K₂PtTe₂ [Immm] by r2SCAN+rVV10 => electrons per atom (filled shells, K 3p) 6.0, band centre from the valence band top (filled shells, K 3p) -14.26 eV, electrons per atom (filled shells, Pt 5d) 9.1, band centre from the valence band top (filled shells, Pt 5d) -2.49 eV, electrons per atom (filled shells, Te 5s) 1.8, band centre from the valence band top (filled shells, Te 5s) -10.85 eV
La₄Zn₃Bi₈ [I-42m] by r2SCAN+rVV10 => shear modulus 29.7 GPa, Young's modulus 75.6 GPa, Poisson ratio 0.27, density 9.23 g/cm³, hydrostatic bulk modulus 53.8 GPa, universal anisotropy index 0.69
FrNdSe₂ [R-3m] by r2SCAN+rVV10 => nearest neighbours (Nd–Se) 2.98 Å, nearest neighbours (Fr–Se) 3.66 Å
ordered Ba₀.₅Sr₀.₅AuGa [P-3m1] by r2SCAN meta-GGA (remark: metallic, and in good metals electrons carry most of the heat) => bulk over shear modulus 3.24, longitudinal sound speed 3.00 km/s, transverse sound speed 1.40 km/s, mean sound speed 1.58 km/s, Debye temperature 157 K, minimum lattice thermal conductivity 0.36 W/(m K)
Cs₂Sc₇CCl₁₈ [R-3] by r2SCAN+rVV10 => formation energy -2.41 eV/atom
ScZr₃C₂S₂ [P3m1] by r2SCAN meta-GGA (remark: metallic, and in good metals electrons carry most of the heat) => bulk over shear modulus 1.38, longitudinal sound speed 7.64 km/s, transverse sound speed 4.64 km/s, mean sound speed 5.13 km/s, Debye temperature 613 K, minimum lattice thermal conductivity 1.5 W/(m K)
WCo₃ [Pm-3m] by r2SCAN meta-GGA => mean Bader charge (W) 0.76 e, mean Bader charge (Co) -0.25 e
Ba₅CrN₅ [C2/m] by r2SCAN+SOC => r2SCAN gap with the coupling 0.23 eV
Cs₂MnVS₄ [Fddd] by r2SCAN+rVV10 => field gradient Vzz (Cs) 1.93 ×10²¹ V/m², field gradient's asymmetry (Cs) 0.93, quadrupole coupling size (Cs) 0.160 MHz, highest NQR line (Cs) 0.031 MHz, field gradient Vzz (Mn) -4.05 ×10²¹ V/m², field gradient's asymmetry (Mn) 0.07
Fe₆AlSn [P4/mmm] by r2SCAN meta-GGA => reflectance (450 nm) 48 %, reflectance (550 nm) 51 %, reflectance (633 nm) 56 %, reflectance (650 nm) 57 %
ScHfN₂ [P4/mmm] by r2SCAN meta-GGA => unscreened plasma energy of free electrons 6.88 eV, least unscreened plasma energy over polarisations 6.71 eV, lowest plasmon 2.53 eV, width of clear window above plasmon 0.44 eV, plasmonic quality −ε1/ε2 at 633 nm 6.3, sunlight absorbed by an opaque piece 24 %
CaPtGaAl2 [I4mm] by r2SCAN meta-GGA => shear modulus 40.2 GPa, Young's modulus 104 GPa, Poisson ratio 0.30, density 6.21 g/cm³, hydrostatic bulk modulus 86.1 GPa, universal anisotropy index 0.18
C₃₆H₃₆N₂O₃Zn [C2] by r2SCAN+rVV10 => field gradient Vzz (N) 4.67 ×10²¹ V/m², field gradient's asymmetry (N) 0.45, quadrupole coupling size (N) 2.31 MHz, highest NQR line (N) 1.99 MHz, field gradient Vzz (Zn) -8.84 ×10²¹ V/m², field gradient's asymmetry (Zn) 0.09
PdPtGe₂ [P2₁/m] by r2SCAN meta-GGA => resistivity times mean free path along worst axis 22.0 ×10⁻¹⁶ Ω m²
NaNiPS4 [I4/mcm] by r2SCAN shifted to the HSE06 gap => refractive index at long wavelengths 2.14, electronic permittivity 4.58, refractive index at 589 nm 2.23, birefringence at long wavelengths 0.403, birefringence at 589 nm 0.484, Abbe number 15
RhIrPd [P-3m1] by r2SCAN meta-GGA => states at the Fermi level per eV per atom of its element (Rh 4d) 1.56, states at the Fermi level per eV per atom of its element (Ir 5d) 0.87, states at the Fermi level per eV per atom of its element (Pd 4d) 1.41